Computed values

the gas-phase dissociation AsH2(SMe) → AsH2 + SMe was studied in CCSD(T)//ωB97X-D3(BJ) (remark: not checked against measurements), where its bond strength (BDE, 0 K) equals 2.41 eV.

Vanadium incorporated on the Si sublattice in alpha-quartz silica (M_tot = 1 μ_B at q = 0, M_tot = 2 μ_B at q = -1) was studied in HSE06 (remark: such values missed their lab check), where its Franck–Condon relaxation energy in charge state 0 after a vertical transition from charge state -1 equals 1.29 eV, its Huang–Rhys S of the final charge state 0 after a vertical transition at the geometry of charge state -1 equals 23, its effective harmonic phonon energy of the q = 0 potential energy curve in the 0/-1 configuration coordinate diagram equals 47 meV, its Franck–Condon relaxation energy in charge state -1 after a vertical transition from charge state 0 equals 1.31 eV, its Huang–Rhys S of the final charge state -1 after a vertical transition at the geometry of charge state 0 equals 25 and its effective harmonic phonon energy of the q = -1 potential energy curve in the 0/-1 configuration coordinate diagram equals 44 meV.

Within transition-state theory on optB88-vdW//r2SCAN+rVV10, the reaction Ru(dmbd)(CO)3 → C9H9O3Ru* + H* (by C-H scission; Ru(dmbd)(CO)3 = tricarbonyl(2,3-dimethylbutadiene)ruthenium) at a full inhibitor layer of butanal (bound by butanal → C4H7O* + ½ H2; 3.8 per nm²) on Ru(0001) (clean surface) (1.57 nm² supercell, gas pressure 10 Pa) (remark: not checked against measurements; a product has no bond to the surface, and might desorb; an unconfirmed saddle; assumes that the H is carried off; the inhibitors move aside, over an unknown barrier; with estimated vibrations) is found to have a log10(net TOF / s⁻¹) at 150 °C, without competing reactions of -12.8, a log10(net TOF / s⁻¹) at 250 °C, without competing reactions of -10.9 and a log10(net TOF / s⁻¹) at 350 °C, without competing reactions of -9.6.

Within LAK ΔSCF on r2SCAN geometries, an O atom (neighbours Zn at 1.95 Å (which has 4 O), Zn at 1.97 Å (4 O), Zn at 1.99 Å (4 O), Ga at 2.10 Å (4 O); 2.45 Å from the defect) at interstitial H (charge -1; as H on metal; nearest metals Ga at 1.6 Å, Ga at 2.4 Å, Zn at 2.4 Å, Zn at 2.9 Å and In at 3.2 Å) in amorphous In-Ga-Zn oxide (In:Ga:Zn = 5:1:6) (remark: not checked against measurements; a learned potential made the glass; usually not the lowest form at this charge; without the cell's charged background, about 0.2 eV higher per unit of positive charge) is found to have an O 1s binding energy relative to the average for oxygen in the defect-free film of 0.07 eV.

Within HSE06, a pair made of B incorporated on the Si sublattice and B incorporated on the Si sublattice in β-silicon nitride in P6_3/m, No. 176 (most favourable atomic arrangement for each defect charge) (remark: the supercell may bias an open shell's anisotropy; not checked against measurements) is found to have a lowest principal value of the defect elastic dipole, q = -1, Fermi energy at the valence-band maximum (expansion positive) of -25.5 eV, a second-largest principal value of the elastic dipole tensor Pij at q = -1 with the Fermi level at the valence band edge (positive sign for expansion) of -20.4 eV and a P_max(q = -1, EF = E_VBM), largest eigenvalue of the elastic dipole tensor (positive = expansion) of -18.9 eV.

the loss of one N atom from adsorbed CH3CN to the Al/Ni-terminated NiAl(110) surface, leaving CH3C* and N* was studied in rev-vdW-DF2, where its transition-state C–N bond length for the bond being broken equals 2.02 Å, its TS imaginary mode frequency with a frozen slab (absolute value) equals 342 1/cm, its net adsorbate charge at the transition state from Bader analysis equals -2.27 e and its ΔE_ZPE‡ for the forward reaction equals -0.06 eV.

Within ωB97M-V/SMD//B3LYP-D4 with no outer waters, the aqueous conversion of [CoF6]³⁻ (octahedral, singlet) to [CoF6]³⁻ (octahedral, quintet) (remark: not checked against measurements; a species may have a lower form) is found to have a standard free energy change ΔG° at 25 °C of -8.5 kJ mol⁻¹.

A neutral Sn atom on Si's site in chlorine-passivated silicon (110) surface (surface supercell of 1.25 nm²) was studied in r2SCAN+rVV10 (remark: includes the strain of a crowded layer), where its ⟨d(Sn–host)⟩ for the bonds of Sn in the top atomic layer equals 2.54 Å, its average bond length between Sn in the second atomic layer and its host neighbors equals 2.54 Å, its mean distance from Sn in the third atomic layer to its bonded host neighbours equals 2.54 Å, its mean length of the Sn atom's bonds to the host (in the fourth atomic layer) equals 2.54 Å and its average Sn–host bond length for Sn in the sixth atomic layer equals 2.53 Å.

Within HSE06, Ru in an interstitial position in argutite (germanium dioxide) (most stable configuration on the diffusion path) (remark: a rival form or path lies close; not checked against measurements) is found to have a lowest principal value of the defect elastic dipole, q = +2, Fermi energy at the valence-band maximum (expansion positive) of 18.5 eV, a second-largest principal value of the elastic dipole tensor Pij at q = +2 with the Fermi level at the valence band edge (positive sign for expansion) of 19.9 eV and a P_max(q = +2, EF = E_VBM), largest eigenvalue of the elastic dipole tensor (positive = expansion) of 44.0 eV.

An Al interstitial in Al5W in P6_322, No. 182 was studied in r2SCAN + dilute-defect thermodynamics (remark: not checked against measurements; a host atom left its site as it relaxed; may not be converged with the cell's size; may depend on the cell's size), where its effective E_f of the defect in stoichiometric material at low T equals 4.67 eV.

Within r2SCAN-D4//ωB97X-D3(BJ), the gas-phase dissociative ionization e⁻ + GeMe3(vinyl) → GeMe3⁺ + C2H3 + 2 e⁻ (remark: not checked against measurements) is found to have a thermochemical reaction threshold ΔE(0 K) of 9.86 eV.

Within dielectric-dependent range-separated hybrid r2SCAN, vanadium on Mo's site beside a vacancy of S in free-standing monolayer 2H-MoS2 is found to have a maximum stable defect charge q_max of 1 e and a minimum stable defect charge q_min of -1 e.

Within rev-vdW-DF2, the band of the scissor of OH2 bonded to Al (the higher in wavenumber of 2 such; one mode per cell) on AlN(0001) covered by 3/4 ML OH + 1/4 ML H2O at Al atop sites (simulation cell of 1.0 nm²) (remark: not checked against measurements; the slab has an unscreened polarization field) is found to have an infrared intensity per cell for polarization perpendicular to the surface of 12 km/mol.

Within r2SCAN+rVV10, layered hexagonal (held flat) GaN with Dy on 16.7% of the cation sites (stress-free, one quasi-random Ga40Dy8N48 cell) (remark: not checked against measurements) is found to have an a-axis length of 3.419 Å and a unit-cell dimension along the c axis of 4.756 Å.

Within r²SCAN, an O atom (bonded to 3 In and 1 Zn; 3.94 Å from the defect) at an O vacancy (charge 0; the missing O was bonded to 3 In; nearest metals In at 1.8 Å, In at 1.9 Å, In at 2.5 Å, In at 3.2 Å and Zn at 3.5 Å) in In-Ga-Zn oxide (amorphous, 2:1:2 metal atomic ratio) (remark: such values missed their lab check; a learned potential made the glass) is found to have a NQCC C_Q for ¹⁷O of -2.50 MHz and an electric field gradient asymmetry parameter of 0.31.

Within B3LYP-D4/C-PCM with no outer waters, [TiF(OH)(H2O)4]²⁺ dissolved in water (octahedral, spin multiplicity 1) is found to have a length of the Ti–F bond of 1.780 Å, a Ti–OH bond length of 1.745 Å, a shortest bond distance between titanium and an aqua ligand of 2.038 Å and a maximum Ti–O(water) bond length of 2.126 Å.

Within PBEsol (partly with r2SCAN force constants) + T-matrix and Boltzmann transport, Li in an interstitial position in gallium nitride (GaN) (charge +1, defect conc. 1E20 cm-3, w/o free-carrier scattering) (remark: the same calculation in r2SCAN missed its lab check on dopants that give free carriers; the defect's scattering is probably a little low) is found to have a 300 K lattice thermal conductivity k⊥c of 153 W/(m·K) and a lattice thermal conductivity along the c axis at 300 K of 150 W/(m·K).

(B, Gd)-codoped w-AlN with B on 12.5% and Gd on 12.5% of cation sites (fully relaxed Al36B6Gd6N48 supercell, one special quasi-random structure) was studied in HSE06, where its ε⊥(0) relative to c at fixed strain equals 9.89 and its ε33^S (static) equals 11.09.

interstitial hydrogen in amorphous indium gallium zinc oxide (In:Ga:Zn = 5:1:3) (q = +1, hydroxyl, r(O–Ga) = 1.87 Å, r(O–In) = 2.18 Å, r(H···O) = 1.67 Å for the next-nearest O) was studied in r²SCAN (remark: a learned potential made the glass; this method's wavenumbers just missed their lab check), where its harmonic O–H bond-stretching wavenumber equals 3236 1/cm, its length of the O–H bond equals 0.990 Å and its Bader charge of H equals 0.63 e.

the reaction Si(OH)3-SiH3 + HF2⁻ (Si-Si cleavage, aqueous, Si cluster model) (explicit solvation by 4 further H2O, 1 mol dm⁻³ etchant, associative mechanism as an alternative to the lowest route found) was studied in LC-ωPBE-D3(BJ)/SMD//B3LYP-D4 (remark: this method missed its lab check), where its Δ‡G at 25 °C (greatest increase from the reactants or any preceding local minimum) equals 73.1 kJ mol⁻¹.

An isolated [010] nanowire with a diameter of 0.57 nm, made of platinum silicide (PtSi) in Pnma, No. 62 (6 atoms per unit cell, composition Pt3Si3) was studied in r²SCAN (remark: magnetic here, unlike the bulk, perhaps spuriously; another spin state competes), where its max. site magnetic moment equals 0.07 μB, its algebraically smallest magnetic moment on any atom (largest moment defined as positive) equals 0.01 μB and its net total of the atom-resolved magnetic moments (6-atom cell) equals 0.20 μB.

The reaction O(g) → O(surface) on Al(100) surface carrying 0.8 adsorbed oxygen atoms per nm², with no termination before adsorption (cell area 1.27 nm²) was studied in r2SCAN+rVV10 (remark: this method missed its lab check; a rebuilt layer, which a real surface needn't reach), where its ΔEr averaged over coverage from 0 to this value equals -6.91 eV.

gaseous MoBr(CO)4 (name: bromotetracarbonylmolybdenum) was studied in ωB97M-V//ωB97X-D3(BJ), where its Mo 4d character of the excess-electron orbital in the relaxed anion equals 54 %, its O 2p character of the excess-electron orbital in the relaxed anion equals 20 %, its C 2p character of the excess-electron orbital in the relaxed anion equals 14 %, its Br 4p character of the excess-electron orbital in the relaxed anion equals 7 % and its r_rms (added-electron orbital, anion at its optimized geometry) equals 1.9 Å.

Within r²SCAN, Al0.67Sc0.33N:Mg,O (layered hexagonal, planarity enforced, Mg = 8.33% of cations, O = 8.33% of anions) (fully relaxed Al28Sc16Mg4N44O4 supercell, one special quasi-random structure) (remark: not checked against measurements) is found to have an energy above the wurtzite phase of 74.6 meV per formula unit.

Within r2SCAN+rVV10, initially bare (100)-oriented MgO after a surface uptake of 8.5 × 10¹⁴ HF/cm² (cell area 1.41 nm²) (remark: a rebuilt layer, which a real surface needn't reach) is found to have a Bader charge state (average net charge) of newly added H attached to 1 O of 0.61 e and a mean length of the H-O bonds formed by added H with O coordination number 1 of 0.969 Å.

the dissociation of LiF⁻ into Li and F⁻ in the gas phase was studied in ωB97M-V//ωB97X-D3(BJ) (remark: not checked against measurements), where its energy of dissociation at 0 K equals 2.76 eV.

Within transition-state theory on ωB97M-V//r2SCAN+rVV10, the reaction Si-H* + hexyne → Si-(hexyne·H)* (hexyne = 3-hexyne) on Si(100)-(2×1), with one H on each dimer atom (1.18 nm² cell, gas at 10 Pa) (remark: r2SCAN+rVV10 missed its lab check on sticking probabilities; a higher saddle may lie on the way; an unconfirmed saddle) is found to have a log10(net TOF / s⁻¹) at 150 °C, without competing reactions of -17.6, a log10(net TOF / s⁻¹) at 250 °C, without competing reactions of -14.4, a log10(net TOF / s⁻¹) at 350 °C, without competing reactions of -12.2 and a log10(net TOF / s⁻¹) at 450 °C, without competing reactions of -10.6.

Pd in an interstitial site at the intrinsic (111) stacking fault in germanium (Ge) in Fd-3m, No. 227 (defect charge of 0) was studied in r2SCAN (VASP), where its Bader charge on Pd at the most stable fault site equals -0.4 e, its d_min(Pd–Ge) at the minimum-energy site in the fault equals 2.489 Å, its Q_Bader(Pd), far from the fault equals -0.3 e, its shortest nearest-neighbour distance d(Pd–Ge) at a site remote from the fault equals 2.473 Å and its defect relaxation volume away from the fault, in the bulk-like region equals 14.9 Å^3.

An F atom (in F5W; bonded to W, and to Si of the surface) of reacted WF6 (split into F5W (on Si) and F (on Si)) on bare Pnma-NiSi(010) (shortest cell edge along b) (at a coverage of 0.89/nm²) was studied in RPBE ΔSCF on r2SCAN+rVV10 geometries (remark: its lab check passed, but had no case like this; the thin slab distorts; the surface is metastable, as it has a lower form; other products may be lower), where its fluorine 1s electron binding energy below the Fermi level after calibration against a single experimental peak equals 685.98 eV.

Within PBEsol + transition-state theory with r2SCAN vibrations, a Hf interstitial in dihafnium silicide (Hf2Si) in I4/mcm, No. 140 (remark: the same calculation in r2SCAN missed its lab check on diffusion in compounds; a lower path may exist) is found to have a log10 of the defect diffusion coefficient along the c axis in cm²/s at 300 °C of -7.8.

the formation of surface-bound cyclopentadiene and H* from cyclo[CH2CH2CHCHCH]* on HfN(100) terminated by both hafnium and nitrogen was studied in rev-vdW-DF2 (remark: the program warned about an electronic state), where its transition-state C–H bond length for the bond being broken equals 1.87 Å, its TS imaginary mode frequency with a frozen slab (absolute value) equals 489 1/cm, its net adsorbate charge at the transition state from Bader analysis equals -0.76 e and its ΔE_ZPE‡ for the forward reaction equals -0.16 eV.

Within ωB97M-V//ωB97X-D3(BJ), gaseous SiEt(NMe2) (name: (dimethylamido)(ethyl)silicon) is found to have a Si 3p AO contribution to the ionized MO (vertical ionization) of 46 %, a Si 3s AO contribution to the ionized MO (vertical ionization) of 25 %, a C 2p AO contribution to the ionized MO (vertical ionization) of 18 %, a H 1s AO contribution to the ionized MO (vertical ionization) of 5 % and a r_rms (ionized orbital, vertical ionization) of 1.7 Å.